First-principles data

* α-AlF3(01-12) at the hexacoordinated surface site, ligand transfer F* + Sn(acac)2 → acac* + SnF(acac), which hands acac to a top Al atom (originally bonded to 6 F), lateral cell area of 1.92 nm²: r2SCAN+rVV10 ZPVE correction to the adsorption energy before reaction 0.02 eV
* Ge(001)-(2×1):H, reaction Si(SiH3)4(g) + H* → Si(SiH3)3* + SiH4(g) (exchange with a surface group; the two bonds swap partners) at a surface Ge atom, 2.56 nm² slab cell: r2SCAN+rVV10 change in zero-point energy on adsorption, before reaction 0.01 eV, zero-point energy correction to the reaction energy from the separated reactants to the separated products -0.03 eV